Calculated properties

Compound  Space group  System  Theory  Calculated electronic band gap [eV]  lab value
Li3LaAs2  P-3m1, No. 164  -  DFT (r2SCAN)  0.81  -
Li5CuO4  -  film with its surfaces parallel to the (100) planes, about 10 Å thick (on the ordered crystal's own axes), with Na for the outermost Li  DFT (r2SCAN)  1.27  -
Ga3AlSeTe5  Cm, No. 8  -  hybrid DFT (HSE06)  1.25  -
CdO  -  (10-10) film, about 13 Å thick, with Se for the outermost O  TASK  0.00  -
LaRh2P2  P4/nmm, No. 129  (100)-oriented surface, 6.2 Å film  PBEsol+DMFT  0.00  -
Pd6Cu3AgSb2  Cm  -  HISS  0.00  -
PdCo3SiGe3  Cm, No. 8  (010)-oriented surface, 5.4 Å film  hybrid DFT (HSE06)  0.00  -
CoPt  P-3m1  -  hybrid DFT (HSE06)  0.00  CoPt (phase not stated): band gap = 0 eV (metallic, no gap)
AuCu4  I4/mmm, No. 139  -  DFT-PBEsol  0.00  -
BaSr2Sc2O6  I4/mmm, No. 139  (101)-oriented surface, 4.0 Å film  HSEsol  4.10  -
Sc2RuIr  -  film with its surfaces parallel to the (110) planes, about 9 Å thick, with Ag for the outermost Ir  hybrid DFT (HSE06)  0.00  -
Hf3Zn2  P4/mmm, No. 123  (110)-oriented surface, 6.8 Å film  hybrid DFT (HSE06)  0.00  -